* WMoS₃Se (Pmc2₁), free-standing 2D crystal, 1L: HISS+SOC (remark: doubtful) electron affinity 4.15 eV
* Sc₃Pd₂ (P4/mmm), (101) surface plane, 12.8 Å slab: r2SCAN meta-GGA average nearest-neighbor distance 2.807 Å, film thickness (nucleus to nucleus) 11.94 Å, closest atom–atom distance 2.625 Å
* RbAgO₂ (Cmcm), (100) surface plane, 7.0 Å slab: HSE06 hybrid DFT average nearest-neighbor distance 2.165 Å, film thickness (nucleus to nucleus) 4.583 Å, closest atom–atom distance 1.979 Å
* In₂Ga₃AsSb₄ (Imm2), (010) surface plane, 6.6 Å slab: r2SCAN meta-GGA (remark: doubtful: the gap is so narrow that the bands may be crossed or inverted) calculated VBM–CBM gap 0.07 eV
* Rh₆NiAl₅ (Cmmm): HSE06 hybrid DFT (remark: doubtful: it includes the strain energy of another functional's geometry) enthalpy of formation -1.22 eV per atom
* HfV₂O₆ (C2/m): DFT (PBEsol) (remark: without LO-TO splitting) ω_max(Γ) 947 cm^-1
* Ru₂CoAl₃ (I4/mmm): DFT (PBEsol) enthalpy of formation -0.63 eV per atom
* AgCuHgSiS4 (I-4): PET-MAD-S 1.6 (machine-learned potential) lowest zone-center optical phonon frequency (negative if imaginary) 31.39 cm^-1